DFT results

Cu2InO4 (space group R-3m), double counting: following, bands: r2scan, kelvin: 600 by r²SCAN+DMFT at 600 K (remark: with mostly assumed scattering) → paramagnetic-state electron thermal conductivity at 600 K from dynamical mean-field theory 5.0 W/m-K
Fe2ZnGa5 (space group P4_2/m), double counting: fixed, bands: r2scan, kelvin: 600 by r²SCAN+DMFT at 600 K with a fixed double counting (remark: with mostly assumed scattering) → paramagnetic-state electron thermal conductivity at 600 K from dynamical mean-field theory 4.2 W/m-K
V2Co3Sn2 (space group P-4m2) by r²SCAN+DMFT at 600 K with a fixed double counting (remark: with mostly assumed scattering) → paramagnetic-state electron thermal conductivity at 600 K from dynamical mean-field theory 4.4 W/m-K
FeNiB2 (space group Pmc2_1), double counting: fixed, bands: r2scan, kelvin: 600 by r²SCAN+DMFT at 600 K with a fixed double counting (remark: with mostly assumed scattering) → paramagnetic-state electron thermal conductivity at 600 K from dynamical mean-field theory 9.4 W/m-K
Co3Pt (space group I4/mmm), u: 3.4, double counting: fixed, bands: r2scan, kelvin: 600 by r²SCAN+DMFT at 600 K with U = 3.4 eV and a fixed double counting (remark: with mostly assumed scattering) → paramagnetic-state electron thermal conductivity at 600 K from dynamical mean-field theory 66.2 W/m-K
Ca2CuN2 (space group I4/mmm), double counting: following, bands: r2scan, kelvin: 600 by r²SCAN+DMFT at 600 K (remark: with mostly assumed scattering) → paramagnetic-state electron thermal conductivity at 600 K from dynamical mean-field theory 14.3 W/m-K
YCoSn (space group Pnma), double counting: fixed, bands: r2scan, kelvin: 600 by r²SCAN+DMFT at 600 K with a fixed double counting (remark: with mostly assumed scattering) → paramagnetic-state electron thermal conductivity at 600 K from dynamical mean-field theory 10.0 W/m-K
KFe2P2 (space group I4/mmm), double counting: fixed, bands: r2scan, kelvin: 600 by r²SCAN+DMFT at 600 K with a fixed double counting (remark: with mostly assumed scattering) → paramagnetic-state electron thermal conductivity at 600 K from dynamical mean-field theory 11.6 W/m-K